Computed values

## aluminium nitride (AlN), hydrogen–vacancy defect pair (H(i)–V(N)), charge +1, spin 1/2, about C1 symmetry, nucleus: Al with 3 N at 1.85 to 1.89 Å, 3.17 Å from the atom with the most spin
DFT-HSE06 results
remark: this charge is never the stable one; the isotropic part lacks core polarization
²⁷Al Fermi contact coupling A_iso: 216 MHz
²⁷Al anisotropic hyperfine constant b (A∥ = a + 2b): 20.7 MHz

## CH2C(O)CHC(CH2)O* dissociation to CH2CCHC(CH2)O* + O* on Si-terminated PtSi(011) (cell axes ordered b < a < c)
harmonic transition-state theory on r2SCAN+rVV10//rev-vdW-DF2 results
remark: the same calculation in rev-vdW-DF2 missed its lab check on barriers; the surface itself rearranges; the barrier may be too low, as DFT didn't follow the whole path
base-10 logarithm of the per-site reverse rate constant in s⁻¹ at 300 °C and unit coverages: 3.8

## perovskite modification of BaSnO3, (001) film at -3% biaxial strain, space group I4/mcm, pseudocubic axes a ≤ b
DFT-PBEsol results
remark: the same calculation in PBEsol on the r2SCAN+rVV10 structure missed its lab check
electronic dielectric constant along a: 4.78
relative permittivity at optical frequencies for E ∥ b: 4.78
optical-frequency dielectric constant for E ∥ c: 4.91

## La5Pb3P (#193), r2SCAN structure
r2SCAN + SOC + Boltzmann transport with a constant mean free path results
remark: the same calculation in r2SCAN missed its lab check; its Fermi surface is small, so slight doping could change this greatly; the mean Hall coefficient's sign depends on the scattering that is assumed
apparent carrier density 1/(e·abs(⟨RH⟩)) at 295 K: 0.0314 ×10²² cm⁻³
μH/λ at 295 K (mean free path λ in nm): 5.10 cm2/V·s

## the gas-phase reaction GaMe2(NHtBu) → GaMe2 + NHtBu
a collision-limit estimate on ωB97M-V//PBE0-D3(BJ) results
remark: not checked against measurements
log10 of the upper-bound first-order rate constant (s⁻¹) in the high-pressure limit at 200 °C: -19.9
log10 of the upper-bound first-order rate constant (s⁻¹) in the high-pressure limit at 300 °C: -12.9
log10 of the upper-bound first-order rate constant (s⁻¹) in the high-pressure limit at 400 °C: -8.0

## α-cristobalite SiO2(101) with 4.9 single silanols per nm², band of the umbrella of CH3 bonded to Ga (2 modes per cell) at the reacting site after the step O-H* + GaMe3 → O-GaMe2* + CH4, 1.6 nm² cell
r2SCAN+rVV10 results
remark: not checked against measurements; the product may have lower forms
IR intensity per cell with the field normal to the surface: 4.8 km/mol

## Σ59 (7-13)[11-2] symmetric tilt grain boundary in CsCl-type NiAl
r2SCAN + Landauer transport results
remark: this method missed its lab check on pure metals' clean boundaries
resistance–area product (RA): 0.701 fΩ m²
average probability of electron reflection: 41.5 %
Landauer conductance per unit area: 0.5925 ×10¹⁵ S/m²

## gaseous GeMeI2, name: diiodo(methyl)germanium
ωB97M-V//ωB97X-D3(BJ) results
ΔE_relax (cation, neutral geometry → cation geometry): -0.90 eV
energy of the relaxed anion relative to the anion at the neutral geometry: -0.87 eV

## a-Al2O3 slab with 7.2 surface OH per nm², reaction C6H5S* + H2 → PhSH + H* at a full inhibitor layer of benzenethiol (bound by PhSH + OH* → C6H5S* + H2O; 2.7 per nm²), 1.11 nm² cell, gas at 10 Pa
transition-state theory on ωB97M-V//r2SCAN+rVV10 results
remark: r2SCAN+rVV10 missed its lab check on layers' densities and losses; a higher saddle may lie on the way; includes a surface proton's move; one patch of a glass that a learned potential made; other bonds change too; the reference surface relaxed to a lower form; the slab has a lower form
Arrhenius activation energy for reaction from the adsorbed state (250 °C): 1.45 eV
log10 of the first-order rate constant for reaction of the adsorbed species, in s⁻¹, at 250 °C: -2.9

## Σ29 (520)[001] symmetric tilt grain boundary in bcc Mo
DFT-r2SCAN results
remark: this method missed its lab check
specific grain boundary energy: 2.178 J/m2
excess volume per area, ΔV/A: 0.25 Å

## breaking of the Y-O bond in a cluster model of Y2O3, Y(OH)2(H2O)-OY(OH)2(H2O), by aqueous H2O2 along a pathway that preserves the latter's O-O bond, 3 further explicit waters, etchant at 1 mol/L, a path on which the metal first binds the new group
ωB97M-V/C-PCM//B3LYP-D4 results
remark: this method missed its lab check; the metal has fewer neighbors than in many solids, so may react far more easily than its film; the metal may hold too few waters; ωB97M-V's barriers on metals are below measured ones; forms with a further bridge, which can be much lower, were left out
Gibbs free energy barrier at 25 °C (largest rise from the reactants or any preceding minimum): 66.6 kJ/mol
log10(k_Eyring/s⁻¹) per bond at 25 °C with 1 mol/L etchant: 1.1

## gaseous BH(NH2)⁺, singlet, cation of: amidohydridoboron
ωB97X-D3(BJ) results
centre-to-ligand B–H distance: 1.173 Å
distance between the boron and nitrogen atoms: 1.315 Å
θ(H–B–N): 180 deg

## the gas-phase oxidative addition Pt(acac)2 + H2 → PtH2(acac)2, acac: acetylacetonate
PBE0-D3(BJ)//ωB97X-D3(BJ) results
remark: the same calculation in ωB97M-V missed its lab check on transition metals' reaction enthalpies
H(products) − H(reactants) at 298 K: 3.2 kJ/mol

## second transition state in the aqueous cleavage of the Hf-N bond of Hf(NH2)3-NHHf(NH2)3 (a cluster model of a nitrogen-rich nitride of Hf) by H3PO4, 3 further explicit waters, etchant at 1 mol/L, a path on which the metal first binds the new group; at this point: H transfer
ωB97M-V/SMD//B3LYP-D4 results
Hf-N WBO (bond to leaving group): 0.77
net atomic charge of the hafnium centre from intrinsic atomic orbitals: 1.66 e
charge of the departing N atom in the intrinsic atomic orbital basis: -1.04 e

## Y,Gd-codoped polar orthorhombic (Pca2_1) HfO2 with Y on 3.12% and Gd on 3.12% of the cation sites and compensating vacancies on 1.56% of the O sites, stress-free, one quasi-random Hf30YGdO63 cell, single domain, axis 1 the long one and 3 along the polarization as counted from fluorite
DFT (LDA) results
remark: not checked against measurements
e33: -1.45 C/m²
e31: -1.06 C/m²
e32: -1.35 C/m²
e15: -0.12 C/m²
e24: 0.67 C/m²

## bare W(110) surface, reaction phenol → C6H5O* + H* (by C-H scission), 1.13 nm² cell
r2SCAN+rVV10 results
remark: not checked against measurements
ΔE_rxn (separated reactants → adsorbed products): -3.26 eV

## one W adatom on free-standing monolayer 1H-MoS2 with a 21.8° pentagon-heptagon tilt boundary containing Mo-Mo bonds
rev-vdW-DF2 on r2SCAN+rVV10 geometries results
remark: not checked against measurements; leaving the opening costs more
energy barrier for passing through the monolayer from its lowest-energy site: 0.54 eV

## rutile-type TiO2–GeO2 superlattice with (110) interfaces, 2 and 1 cation planes in turn, stress-free, space group Cmmm
HSE06 on r2SCAN+rVV10 geometries results
remark: not checked against measurements
theoretical energy gap: 3.32 eV

## MoO(NH2)(OH)* dissociation to MoO(NH2)* + OH* on β-Mo2N(001) (Mo/N termination)
rev-vdW-DF2 results
Mo–O distance in the transition state, breaking bond: 3.06 Å
magnitude of the TS imaginary frequency with the slab atoms held fixed: 111 cm^-1
Q_ads^TS (Bader, net): -1.14 e
ZPE correction to Ea,fwd: -0.04 eV

## gaseous InH(OH)2⁺, doublet, rearranged, cation of: hydridodihydroxoindium
ωB97X-D3(BJ) results
d_min(In–O): 1.966 Å

## Zr5Ge3 (#193), r2SCAN structure
HSE06 + Boltzmann transport with a constant mean free path results
remark: the same calculation in r2SCAN missed its lab check
ordinary low-field Hall coefficient RH for B ∥ a at 295 K (negative for electrons): -0.286 ×10⁻¹⁰ m³/C
ordinary part of the weak-field Hall coefficient at 295 K for H//c (RH < 0 if electron-like): 14.9 ×10⁻¹⁰ m³/C
ordinary ⟨RH⟩ (295 K, B → 0, orientation average): 4.79 ×10⁻¹⁰ m³/C

## Si(100)-(2×1) slab fully Cl-capped at the dimers, one Cl per dimer atom, etch step (*Ge)SiCl3 + *Ge-Cl → *Ge-*Ge + SiCl4(g) (SiCl4 leaving, with a neighbour's Cl; once the site has reacted with 2 Cl2; Ge in place of three of the site's Si neighbours), 1.18 nm² cell
rev-vdW-DF2//r2SCAN+rVV10 results
remark: not checked against measurements; includes the strain of a crowded layer
reaction energy to the separated products, at the best site found: -1.52 eV

## β-Si3N4(0001) with 6.0 F and 6.0 NH per nm², recoil ejection of N from the surface, kick along the outward normal to the N atom, which has 3 N-Si bonds to the surface and lies 1.13 Å below the highest atom, 1.50 nm² cell at 0 K
RPBE on r2SCAN geometries results
remark: not checked against measurements
frozen-geometry removal energy E_rem of neutral N: 10.91 eV

## gas-phase reaction [Mg(NCO)2]2 → 2 Mg(NCO)2
ωB97M(2)//PBE0-D3(BJ) results
remark: not checked against measurements
reaction enthalpy for dissociation at 298 K: 207.3 kJ/mol

## gaseous Ti(SH)3⁺, cation of: tris(sulfanyl)titanium
ωB97M-V//ωB97X-D3(BJ) results
ground-state spin multiplicity (2S + 1): 1

## OSG (SiCOH) with two methyl groups per three Si atoms (modeled as Si27C18O45H54), reaction Si-O + H2 → Si-H + H-O of one molecule with one Si-O bond, at one 1.64 Å bond picked as typical, with the attacked Si bonded to 3 O and 1 C, and the leaving O to 2 Si at an angle of 138° to the bond
r2SCAN on r2SCAN+rVV10 geometries results
remark: the same calculation in r2SCAN+rVV10 missed its lab check on reaction energies; the glass is a bond-switching model
ΔrE relative to the infinitely separated molecule and glass, negative if exoergic: 1.25 eV

## the bcc Mo(110) / 4 atomic planes of hcp Ti(0001) / bcc W(110) junction, listed from the bottom up, matched at 15:14:15 surface cells, strained by up to 1.2%, close-packed rows parallel
LAK + Landauer transport results
remark: the same calculation in r2SCAN missed its lab check on sharp joins of pure metals; an idealized interface
resistance–area product (RA): 4.26 fΩ m²
mean electron reflection probability for incidence from the lower Mo: 83.2 %
average electron reflection coefficient, incident from the top W: 74.2 %
Landauer conductance per unit area: 0.1849 ×10¹⁵ S/m²

## monoclinic HfO2 (P21/c), C on O's site next to Sn on Hf's site, charge +4, at a 3-fold site of O, C1 symmetry, local vibrational mode: the highest of 3, mainly a stretch of O-C
PBEsol at r2SCAN's lattice results
remark: its lab check passed, but had no case like this
harmonic vibrational frequency: 1496 cm^-1

## gaseous Si2H3, name: disilenyl radical
binary-encounter-Bethe (BEB) theory on Hartree-Fock orbitals with an ωB97M-V threshold results
maximum of the total ionization cross section σ_ion(E) for electron collisions: 9.03 Å²

## single Na adatom on suspended single-layer 1H-MoS2 containing one S vacancy in its upper face, at 2% biaxial tension, at the transition state for passing through
r2SCAN+rVV10 results
E_def of the sheet: 5.00 eV

## aqueous reaction Si(NH2)3(N(SiH3)2) + H2SO4 → Si(NH2)3(OS(O)2(OH)) + SiH3(NHSiH3), undissociated molecules at 1 mol/L in pure water, no explicit solvent
ωB97M-V/C-PCM//B3LYP-D4 results
remark: checked against only a few measurements
ΔG_rxn at 25 °C: -108.7 kJ/mol

## tetracation [Ir(NH3)3(H2O)3]⁴⁺ in an aqueous medium, octahedral, doublet
ωB97M-V/SMD//B3LYP-D4 with no outer waters results
IAO partial charge of Ir: 1.68 e
IAO group charge q(NH₃), mean per ammine ligand: 0.46 e
average intrinsic atomic orbital (IAO) charge per coordinated water molecule: 0.32 e
IAO charge on the most positive H: 0.482 e
Nα − Nβ on Ir: 0.85